Formula; Space group; Case; Functional; Remark; Result
p(2×2) buckled-dimer reconstruction of clean Ge(100); -; "band of the twist of CH2 bonded to C and N (mixed with the rock of CH3 bonded to C; 4 modes per cell) at the reacting site after the step Hf(NEtMe)4 → Hf(NEtMe)3* + NEtMe*, 1.3 nm² per periodic cell"; DFT (PBEsol); "not checked against measurements; another conformer than in r2SCAN+rVV10; the product may have lower forms; rough, from few k-points"; infrared intensity (per cell, summed over both in-plane directions) 88 km/mol
4H-SiC; -; pair made of Mg substituting for Si and an O interstitial, 4H polytype, charge +1, spin 1/2, on the quasi-cubic site of Si, about C1 symmetry, nucleus: Si with 4 C at 1.86 to 1.88 Å, 1.86 Å from the atom with the most spin, the higher in isotropic coupling's size of 2 such; DD-PBE0 on HSE06 geometries; -; net spin on the atom (in its Voronoi cell) 0.003 electrons
Au_6 cluster on β-Si3N4(10-10) with 4.5 NH2 and 4.5 NH groups per nm²; -; without surface reaction; DFT (PBEsol); the same calculation in r2SCAN+rVV10 missed its lab check; energy of the heaped or upright form less the flat-lying form 0.14 eV
gaseous Sn(OEt); -; name: ethoxotin; binary-encounter-Bethe (BEB) theory on G0W0 levels//ωB97X-D3(BJ); not checked against measurements; "electron-impact ionization rate coefficient (Maxwellian electrons, kT = 2 eV) 1.2e-15 m³/s; electron-impact ionization rate coefficient (Maxwellian electrons, kT = 3 eV) 5.7e-15 m³/s; electron-impact ionization rate coefficient (Maxwellian electrons, kT = 5 eV) 2.6e-14 m³/s; electron-impact ionization rate coefficient (Maxwellian electrons, kT = 10 eV) 1e-13 m³/s"
amorphous phase of In-Ga-Zn-O with 1:2:1 cation stoichiometry; -; "O atom (bonded to 1 In, 1 Ga and 1 Zn; 3.26 Å from the defect) at interstitial H (charge -1; as H on metal; nearest metals Zn at 1.6 Å, Zn at 1.8 Å, Zn at 2.9 Å, In at 3.3 Å and Ga at 3.5 Å)"; HSE06 on r2SCAN geometries; "such values missed their lab check; a learned potential made the glass; usually not the lowest form at this charge; includes a lasting rearrangement of the glass"; quadrupole coupling C_Q of ¹⁷O 4.38 MHz
O vacancy with added 2 H near the interface of SiO2 on the polar faces of 4H-SiC (model 3); -; 0.8 Å into a-SiO2 from interface 1, SiO2/4H-SiC(0001) (Si face); TASK; "one site in one model; a metastable level in HSE06; the same calculation in HSE06 missed its lab check"; transition level above valence band of 4H-SiC (+2/+1) 1.08 eV
amorphous SiO2 surface carrying 4.1 × 10¹⁴ OH/cm²; -; band of the O-H stretch of weakly hydrogen-bonded OH bonded to Si (one mode per cell) at the reacting site after the step O-H* + O-Hf(NEtMe)3* → (O)2Hf(NEtMe)2* + HNEtMe (earlier: Hf(NEtMe)4 binds at O-H and loses NEtMe as HNEtMe), 1.5 nm² per periodic cell; r2SCAN+rVV10; "one small patch, and a learned potential made the glass; the product may have lower forms"; "mean length of the stretching bonds 0.965 Å; Cartesian force constant between the bond's two atoms (along the bond) 48.3 eV/Å²; hydrogen-bond length from H to O 2.51 Å"
Si(CH2SiH3)(OH)2-NHSiH3 + OH⁻ + N(CH3)4⁺ reaction (aqueous, Si-N cleavage, SiCN cluster model); -; 3 extra explicit H2O, [preassociated etchant] = 1 M, associative mechanism; LC-ωPBE-D3(BJ)/SMD//B3LYP-D4; "this method missed its lab check; ωB97M-V's Si-N barriers are far below those from measured etch rates"; "Gibbs energy barrier at 25 °C (largest rise from the reactants or any minimum reached first) 67.2 kJ/mol; log10 of the Eyring rate per bond in s⁻¹ (25 °C, 1 mol/L of preassociated etchant) 1.0"
Si-O bond hydrolysis of Si(OH)F2-OH with H3PO4 assistance in aqueous medium; -; 3 added explicit waters, c(etchant) = 1 mol/L, along the associative path; PBE0-D3(BJ)/SMD//B3LYP-D4; this method missed its lab check; "Gibbs energy barrier at 25 °C (largest rise from the reactants or any minimum reached first) 37.3 kJ/mol; log10 of the Eyring rate per bond in s⁻¹ (25 °C, 1 mol/L of etchant) 6.3"
interstitial H in amorphous In-Sn-Zn-O with an In:Sn:Zn atomic ratio of 4:1:1; -; site-averaged; HSE06 (relaxed in HSE06) + transition-state theory with r2SCAN prefactors; "a learned potential made the glass; not checked against measurements; leaves out hops that are too fast for the theory, which lowers the mean"; log10 of the lowest-barrier hop's rate per second (charge +1, the proton moves to another O, at 400 °C) 9.2
AlCl3I* → AlCl3* + I* on θ-CuAl2(101) (Al/Cu-terminated); -; -; rev-vdW-DF2; this method puts whole depositions too far uphill; reaction energy (each species adsorbed separately) -0.67 eV
aluminum nitride AlN; -; Fe substituting for Al, charge +1, spin 2, about C3v symmetry, nucleus: Al with 4 N at 1.89 Å, 5.01 Å from the atom with the most spin; PBEsol on HSE06 geometries; -; "quadrupole coupling eQVzz/h of ²⁷Al 0.48 MHz; net spin on the atom (in its Voronoi cell) 0.001 electrons"
bare Pt(111); -; ordered monolayer of the phosphonic acid C6H7O3P (R-PO(OH)2 → RPO3* + H2, R = phenyl), 3.75 molecules per nm², 1 per cell; optB88-vdW on rev-vdW-DF2 geometries; "not checked against measurements; noisy by about 0.05 eV"; work function of the uncoated surface 6.00 eV
hydroxylated m-HfO2(-111) slab with 2.3 singly coordinated and 2.3 bridge-bonded OH groups per nm² of surface; -; "surface Hf atom (bonded to 6 O, and to O of the adsorbate; 1.6 Å below the adsorbate-free surface's top heavy atom; one of 2 alike) beside the adsorbed product of the step O-Si(OEt)3* + H2O → O-Si(OH)(OEt)2* + EtOH (earlier: Si(OEt)4 binds at O-H and loses OEt as EtOH), coverage = 0.76/nm2"; HSE06 ΔSCF on r2SCAN+rVV10 geometries; "its lab check passed, but had no case like this; its calibration, in a metal, may not carry over; the product may have lower forms; less sure for a transition metal in a compound"; core-level Hf 4f7/2 binding energy (from the vacuum level of the adsorbate-free surface, calibrated to one measured line) 21.51 eV
W on a Ni site at the Σ5 (210)[001] symmetric tilt grain boundary of CaF2-type NiSi2; -; solute on the Ni site 1.8 Å away from the interface plane, boundary area of 1.30 nm² per solute atom; DFT (r2SCAN); not checked against measurements; segregation energy from a substitutional site in bulk NiSi2 (negative if bound) -0.21 eV
surface reaction N2H4(ads) → 2 NH2(ads) on Mo(321) with CO preadsorbed at a coverage of 9.0 nm⁻²; -; slab cell with a surface area of 1.11 nm²; RPBE//rev-vdW-DF2; "the layer has a lower arrangement that the search missed; counts from the reactant's rearranged layer; the search may have missed a lower arrangement of the layer; any barrier to entering the layer is left out"; energy of the transition state relative to the gas-phase reactant -0.87 eV
acetic acid adsorbed on bare zinc-blende ZnS(110); -; coverage 0.82 per nm², intact; HSE06-D3//r2SCAN+rVV10; the same calculation in r2SCAN+rVV10 missed its lab check; adsorption energy (negative if bound) -1.06 eV
bare Ru(0001); -; ordered monolayer of the thiol C18H38S (R-SH → RS* + ½ H2, R = octadecyl), 4.54 molecules per nm², 2 per cell; rev-vdW-DF2; -; "number of gauche bonds in the tails 0 per cell; mean number of bonds to the surface 3 per molecule; mean bond length from the molecule's S to the surface's Ru 2.45 Å"
Zn2SnO4 (P4122) with 6.25% of the Sn atoms replaced by W (7.7×10²⁰ cm⁻³); -; neutral dopants in a periodic supercell, undoped r2SCAN lattice parameters, without SOC; DFT (r2SCAN); "not checked against measurements; dopant states pin the Fermi level, so the carrier count is an estimate"; "share of the conduction band edge on W 9.3 %; spin splitting of the conduction band edge (minority minus majority) 0.023 eV"
a free-standing (011) film of 8 cation layers cut from monoclinic (P21/c) Hf0.5Zr0.5O2; -; Hf and Zr in alternate planes, with 1 × (O replaced by 2 Cl) on each face per 38 Å² cell; r2SCAN+rVV10; not checked against measurements; "mean cation Bader charge in cation layer 1 (counted from the face with the higher vacuum level) 2.60 e; mean cation Bader charge in cation layer 2 (counted from the face with the higher vacuum level) 2.65 e; mean cation Bader charge in cation layer 3 (counted from the face with the higher vacuum level) 2.66 e; mean cation Bader charge in cation layer 4 (counted from the face with the higher vacuum level) 2.66 e; mean cation Bader charge in cation layer 5 (counted from the face with the higher vacuum level) 2.66 e; mean cation Bader charge in cation layer 6 (counted from the face with the higher vacuum level) 2.66 e"
amorphous phase of In-Ga-Zn-O with 3:2:1 cation stoichiometry; -; "In atom (bonded to 6 O; 2.50 Å from the defect) at interstitial H (charge +1; as a hydroxyl; nearest metals Zn at 2.4 Å, In at 2.5 Å, Zn at 2.5 Å, Ga at 2.6 Å and Zn at 2.7 Å)"; DFT (r2SCAN); "such values missed their lab check, which had only other elements; a learned potential made the glass"; "quadrupole coupling C_Q of ¹¹⁵In -78 MHz; field-gradient asymmetry η 0.53"
amorphous In-Ga oxide (In:Ga = 2:1); -; "H atom (of a hydroxyl; nearest O at 1.020 and 1.54 Å; its O has In at 2.17 Å (which has 6 O), In at 2.20 Å (6 O), In at 2.44 Å (6 O)) at interstitial H (charge +1; as a hydroxyl; nearest metals In at 2.5 Å, In at 2.6 Å, In at 2.8 Å, Ga at 2.8 Å and In at 3.1 Å)"; DFT (r2SCAN); "such values missed their lab check, which had only other elements; a learned potential made the glass"; "quadrupole coupling C_Q of ²H 0.151 MHz; field-gradient asymmetry η 0.08"
hydrogen interstitial close to the amorphous Al2O3/amorphous Si3N4 interface; -; depth of 1.1 Å in amorphous Si3N4 from interface 2, 1 O neighbor(s) in charge state +1, 1 Al and 1 Si neighbor(s) in charge state -1; TASK; "one site in one model; a metastable level in HSE06; its depth differs with its charge; the same calculation in HSE06 missed its lab check"; transition level above valence band of amorphous Si3N4 (+1/0) 1.58 eV
bare Ir(111); -; ordered monolayer of the carboxylic acid C13H26O2 (R-COOH → RCOO* + ½ H2, R = dodecyl), 3.93 molecules per nm², 1 per cell; rev-vdW-DF2; "not checked against measurements; a thicker slab probably binds a little more strongly"; "reaction energy per molecule (from the uncoated surface and the gas, negative if favourable) -1.72 eV; reaction energy per area (from the uncoated surface and the gas, negative if favourable) -6.7 eV/nm²"
Cd-substituted AlP (F-43m, 1.56% Cd occupancy on the Al site, 3.8×10²⁰ cm⁻³); -; neutral dopants in a periodic supercell, undoped r2SCAN lattice parameters, without SOC; TASK on r2SCAN geometries; "not checked against measurements; its carriers are neither clearly free nor bound; the valence band edge is ill-defined"; "shift on doping of the lowest level into which the valence band edge splits -0.171 eV; spectral weight of the lowest level into which the valence band edge splits 37 %; shift on doping of the second-lowest level into which the valence band edge splits 0.152 eV; spectral weight of the second-lowest level into which the valence band edge splits 61 %"
cleavage of the aluminum-nitrogen (Al-N) bond of the AlN model cluster Al(OH)2(H2O)-NHAl(OH)2(H2O) by H2O2 in water, the O-O bond of H2O2 remaining whole; -; 3 added explicit waters, c(etchant) = 1 mol/L, via initial addition of the new group to the metal; ωB97M-V/SMD//B3LYP-D4; "this method missed its lab check; the metal has fewer neighbors than in many solids, so may react far more easily than its film; the metal may hold too few waters; ωB97M-V's barriers on metals are below measured ones; forms with a further bridge, which can be much lower, were left out"; "Gibbs energy barrier at 25 °C (largest rise from the reactants or any minimum reached first) 67.3 kJ/mol; log10 of the Eyring rate per bond in s⁻¹ (25 °C, 1 mol/L of etchant) 1.0"
fluorinated anatase TiO2(101) carrying 10.3 F/nm²; -; reaction Ti* + 4 F* + 4 H2(g) → Ti vacancy + TiH4(g) + 4 HF(g) at a top Ti atom (originally bonded to 4 O and 2 F), 1.16 nm² slab cell; RPBE//r2SCAN+rVV10; r2SCAN+rVV10 missed its lab check on which materials etch; overall reaction energy per atom removed 9.91 eV
a-GeS2; -; reaction Ge-S + HBr → Ge-Br + H-S of one molecule with one Ge-S bond, one representative site, d(Ge–S) = 2.27 Å, ∠Ge–S–Ge = 82°, attacked Ge bound to 4 S, leaving S to 2 Ge; transition-state theory on r2SCAN+rVV10; "not checked against measurements; a learned potential made the glass; may be several orders of magnitude too high; rough, as the saddle's unstable mode wasn't resolved; no tunnelling or back reaction"; "log10 of the rate constant in s⁻¹ (once the molecule is beside the bond, 25 °C) -6.4; log10 of the rate per bond in s⁻¹ (in equilibrium with the gas at 1 bar, 25 °C) -8.4"
WC; P-6m2; Be migration by the vacancy mechanism, on C's site, paired with a vacancy of C; RPBE on r2SCAN geometries; the same calculation in r2SCAN missed its lab check; activation energy of diffusion at a fixed vacancy concentration 2.59 eV
an As vacancy near the interface of HfO2 on Ga-terminated GaAs(001); -; 4.7 Å into the GaAs from interface 1, the upper cation-terminated (001) face of GaAs against HfO2, at a site bonded to 4 Ga; hybrid DFT (HSE06); "one site in one model; the defect moves or rebonds away from this site; this method missed its lab check"; isotropic Ga-69 hyperfine coupling of the atom with the most spin (charge state -2) 756.4 MHz
the gas-phase ligand exchange RuF5 + Al(C2H5)3 → Ru(C2H5)F4 + Al(C2H5)2F; -; -; ωB97M-V//ωB97X-D3(BJ); not checked against measurements; "reaction enthalpy at 298 K -334.3 kJ/mol; Gibbs energy of reaction at 100 °C and 1 bar -343.3 kJ/mol; Gibbs energy of reaction at 200 °C and 1 bar -345.8 kJ/mol; Gibbs energy of reaction at 300 °C and 1 bar -348.4 kJ/mol; Gibbs energy of reaction at 400 °C and 1 bar -351.1 kJ/mol"
Hf; P6_3/mmc, no. 194; Sn diffusion by exchange with a vacancy, on the Hf sublattice, in a pair with one Hf vacancy; DFT (r2SCAN); not checked against measurements; "migration barrier (within the (001) plane) 1.05 eV; upper bound on the migration barrier (in all three dimensions) 1.21 eV; top of the highest hop in which the guest moves (above the lowest guest-vacancy pair) 0.90 eV; solute-vacancy binding energy (positive if they attract) 0.18 eV"